{"compound": "Ga2Al3AsSb4", "space_group": "Cm, #8", "system": "(010) facet, 6.4 Å film", "method": "LDA", "remark": "doubtful: it includes the strain energy of another functional's geometry", "surface formation energy [J/m2]": 0.7}
{"compound": "Ag2Si4Bi5As", "space_group": "P1", "method": "PET-OMAD-S (machine-learned potential)", "isotropic aggregate VS [km s⁻¹]": 1.076, "Debye characteristic temperature from elastic data [K]": 118.2}
{"compound": "Ba2PtSi", "space_group": "R3m, #160", "system": "neutral vacant platinum site, 28-atom cell", "method": "optB86b-vdW", "density of states within about 0.4 eV of the Fermi energy [states/eV per atom]": 0.802}
{"compound": "Sr4Zn2As2BiSb", "space_group": "Cm", "method": "PET-OMat-S+D3(BJ) (machine-learned potential)", "ΔEf [eV atom⁻¹]": -0.8}
{"compound": "RbYTlInI6", "space_group": "R3, #146", "method": "PBEsol", "harmonic average of the effective mass of holes over crystal directions [mₑ]": 0.842, "G_VRH [GPa]": 2.33, "Hill Young's modulus EH [GPa]": 6.56, "second-order elastic constant C11 [GPa]": 16.82, "second-order elastic constant C12 [GPa]": 14.22, "second-order elastic constant C13 [GPa]": 9.78}
{"compound": "CoAgAl2", "space_group": "I-4m2", "method": "EAM (force field)", "remark": "doubtful: it relaxed to a cell whose proportions differ from the given one's by over 8%", "lowest optical phonon frequency at Γ (imaginary shown as negative) [cm⁻¹]": 148.5}
{"compound": "Cd2Hg2Se3Te", "space_group": "P1", "method": "mTASK", "calculated maximum gap around the Fermi energy [eV]": 0.592, "calculated ε(lowest unoccupied) − ε(highest occupied) [eV]": 0.592}
{"compound": "TiVCrMn", "space_group": "F-43m, #216", "system": "neutral vacant titanium site, 32-atom cell, from the pure elements", "method": "r2SCAN", "energy of formation [eV]": 3.8}